Within r2SCAN, ZrNiZn in P-62m is found to have a bulk modulus of 144 GPa. Within r2SCAN+U, V4O7F5 in No. 1 is found to have an average volume per atom of 12.2 Å³/atom. Within r2SCAN, Pd9Bi2Sb in No. 123 is found to have a mean Bader charge on palladium atoms of -0.21 e, a mean Bader charge on bismuth atoms of 0.63 e and a mean Bader charge on antimony atoms of 0.62 e. Within r2SCAN, ZnGe2P in No. 25 is found to have a number of electrons in occupied 3d states per Zn atom of 10, a zinc 3d band centre (filled states only, Fermi level at zero) of -7.09 eV, a number of electrons in occupied 4s states per Ge atom of 1.4, a germanium 4s band centre (filled states only, Fermi level at zero) of -8.64 eV, a number of electrons in occupied 4p states per Ge atom of 2.8 and a germanium 4p band centre (filled states only, Fermi level at zero) of -3.33 eV. Mn5AuS8 in No. 216 was studied in r2SCAN, where its magnetic moment per atom equals 0.71 μB/atom. CrCo2 in No. 63 was studied in r2SCAN, where its largest sphere-integrated spin magnetic moment equals 1.95 Bohr magnetons. Within r2SCAN, Mo2Co3Ir3 in No. 187 is found to have a mean Bader charge on molybdenum atoms of 0.99 e, a mean Bader charge on cobalt atoms of 0.07 e and a mean Bader charge on iridium atoms of -0.73 e. La4MgGa2 in No. 166 was studied in r2SCAN, where its R(450 nm) equals 62 %, its R(550 nm) equals 56 %, its R(633 nm) equals 52 % and its R(650 nm) equals 53 %. Within r2SCAN, Tl2Ni3S4 in No. 69 is found to have a V_zz(Tl) of 1.87 ×10²¹ V/m², a (V_xx − V_yy)/V_zz at the Tl site of 0.35, a V_zz(S) of -2.55 ×10²¹ V/m², a (V_xx − V_yy)/V_zz at the S site of 0.04, an absolute value of the nuclear quadrupole coupling constant of sulfur of 4.28 MHz and a highest-frequency S NQR line of 2.14 MHz. C14H8N2O4 in Pc was studied in r2SCAN+rVV10, where its NN C–H separation equals 1.08 Å, its NN C–O separation equals 1.21 Å, its NN O–N separation equals 1.23 Å, its C–C nearest-neighbor distance equals 1.38 Å and its NN C–N separation equals 1.41 Å. Within r2SCAN+U+rVV10, TlTi2Cl6 in No. 12 is found to have a number of electrons in occupied 6s states per Tl atom of 2.0, a Tl 6s-band center vs. VBM (occupied states) of -4.82 eV, a number of electrons in occupied 6p states per Tl atom of 0.7, a number of electrons in occupied 3d states per Ti atom of 2.5, a Ti 3d-band center vs. VBM (occupied states) of -2.42 eV and a number of electrons in occupied 3p states per Cl atom of 5.5. Nb5Co in No. 65 was studied in r2SCAN, where its R(450 nm) equals 58 %, its R(550 nm) equals 63 %, its R(633 nm) equals 65 % and its R(650 nm) equals 65 %.